Calculated properties

We ran DFT-r2SCAN on TiNiAu2 (Pmmn) and found that its sizes of spin moments (with spin-orbit coupling, Ti) is 0.20 μB. We ran DFT-r2SCAN on NaLi2CeSb2 (P-3m1) and found that its sizes of spin moments (with spin-orbit coupling, Ce) is 1.05 μB.